Calculated properties

r2SCAN+rVV10 predicts that Mg_5/InP(110) (clean surface) (lowest flat-lying form) (remark: the flat form isn't level) has a shortest Mg-Mg distance within the cluster of 2.95 Å, a shortest distance to a surface P atom of 2.50 Å, a net Bader charge on the cluster of 5.93 e, a net Hirshfeld spin moment on the cluster of 0.0 μB and an adhesion energy against the free cluster frozen in this shape (positive if bound) of 7.51 eV.
a mean-field microkinetic model on optB88-vdW//rev-vdW-DF2 (worse than guessing on published processes) gives thermal ALD of CuAl on Al/Cu-terminated η2-CuAl(001) (axes b < c < a) from [Cu(Me-amd)]2, then AlH3(N(CH3)3) (doses: 10 Pa for 2 s then 100 Pa for 10 s, with 5 s purges, Me-amd: N,N'-dimethylacetamidinate) (remark: this model missed its lab check; growth from the precursor alone may be false; the precursor already loosens a ligand as it lands; the model has no sink for the precursor's carbon, so any that stays limits growth; the cycles deposit an excess of the co-reactant's metal, off the film's composition, with solid AlN favoured; the co-reactant alone keeps depositing its own metal) a net Al growth per cycle (100 °C) of 460 atoms/nm², a net Cu growth per cycle (100 °C) of 2.7 atoms/nm², a net Al growth per cycle (200 °C) of 190000 atoms/nm², a net Cu growth per cycle (200 °C) of 5.2 atoms/nm², a net Al growth per cycle (300 °C) of 6.5e+06 atoms/nm² and a net Cu growth per cycle (300 °C) of 2.6 atoms/nm².
DFT-r2SCAN gives a Ga vacancy at the perfect screw dislocation in the basal plane of gallium(III) nitride (GaN) (P6_3mc, No. 186) (Burgers vector 1/3⟨11-20⟩, line along ⟨11-20⟩, core structure: shuffle set, in the middle of a six-membered ring, one defect per 12.7 Å of line) (remark: this method missed its lab check in Si; the core shifts or is rebuilt, so it depends on the defects' spacing) a binding energy to the dislocation (positive if they attract, Fermi level at mid-gap, charge 0 at the core and -1 in the bulk) of 2.99 eV, a binding energy to the dislocation (positive if they attract, charge +3) of 4.56 eV, a binding energy to the dislocation (positive if they attract, charge +1) of 3.63 eV, a binding energy to the dislocation (positive if they attract, charge 0) of 3.19 eV, a binding energy to the dislocation (positive if they attract, charge -1) of 2.78 eV and a binding energy to the dislocation (positive if they attract, charge -2) of 2.36 eV.
DFT-r2SCAN gives an extra Ir atom in amorphous SiOₓ with x = 1.5 (charge +2, mean over cells' lowest sites) (remark: this method missed its lab check; the glass is a bond-switching model) a distance from Ir to its nearest atom of 2.21 Å.